Computed values

Crystal	Symmetry	System	Functional	Remark	Result	experimental value
Ge2Sb2S5	-	sheet, two monolayers in the same orientation, sulfur above antimony	rev-vdW-DF2	-	electron affinity 5.08 eV	-
InGaAsBi	Pmm2	-	rVV10	-	density of states within about 0.4 eV of the Fermi level 0.132 states/eV per atom	-
LiAgTa2O6	R32	(1,1) superlattice	MACE-MPA-0 (machine-learned potential)	-	volume 11.8 Å³/atom	-
MoWS3Se	P3m1	(1,1) superlattice	PBE+D3(BJ)	doubtful	mean electron mass 0.66 m_e	-
Ti2AlC MAX phase	-	-	LDA	-	density of states within about 0.4 eV of the Fermi level 0.414 states/eV per atom	-
NiAs-type nickel bismuthide	-	-	LAK	doubtful: it includes the strain energy of another functional's geometry	energy of formation 0.24 eV/atom	formation enthalpy -1.85 kcal/mol, or -0.0401 eV/atom (298 K)
MgCdTe2	P-4m2	-	rSCAN	-	mean electron mass 0.15 m_e	-
ZrMoN2	P-6m2	-	PBE	-	density 7.958 g/cm³; mean distance to the nearest neighbour 2.213 Å; lattice constant a 2.969 Å; lattice constant c 5.880 Å; mean distance from Zr to its 6 nearest neighbours 2.357 Å	-